Computed values

1. GeSSe (P3m1): r2SCAN+rVV10 lowest optical phonon at the zone centre (negative if imaginary) 150.6 cm⁻¹
2. ScAg2 (I4/mmm): DFT (PBE) lowest optical phonon at the zone centre (negative if imaginary) 119.4 cm⁻¹
3. ordered Si₀.₅Ge₀.₅ (R3m), under biaxial strain of +1% in the (0001) plane: DFT (PBE) lowest optical phonon at the zone centre (negative if imaginary) 89.28 cm⁻¹
4. TaNb (P4/nmm): MACE-MPA-0 (machine-learned potential) lowest optical phonon at the zone centre (negative if imaginary) 31.34 cm⁻¹
5. NaInClI (R3m), under 2 GPa: DFT (PBE) lowest optical phonon at the zone centre (negative if imaginary) 57.35 cm⁻¹, mean electronic relative permittivity 4.557
6. WS₃ (Pm-3m): DFT (PBEsol) (remark: doubtful) lowest optical phonon at the zone centre (negative if imaginary) 61.95 cm⁻¹
7. zincblende GaAs, ε_[110] = +1%, uniaxial: GFN1-xTB (tight binding) lowest optical phonon at the zone centre (negative if imaginary) 208.8 cm⁻¹
8. IrPdSi₂ (Pmn2₁): MACE-MPA-0 (machine-learned potential) lowest optical phonon at the zone centre (negative if imaginary) 72.51 cm⁻¹
9. KAg₂Cl₃ (Immm): r2SCAN meta-GGA lowest optical phonon at the zone centre (negative if imaginary) -48.69 cm⁻¹, mean electronic relative permittivity 3.524, long-wavelength refractive index (mean over directions) 1.877
10. CoNiAl₂ (P4/mmm), under 4.5 GPa: EAM (force field) lowest optical phonon at the zone centre (negative if imaginary) 181.0 cm⁻¹
11. Cd₅BeSe₆ (P-3m1): PET-OMAD-S (machine-learned potential) lowest optical phonon at the zone centre (negative if imaginary) -170.8 cm⁻¹
12. WSiC2 (R3m): DFT (PBEsol) lowest optical phonon at the zone centre (negative if imaginary) 132.5 cm⁻¹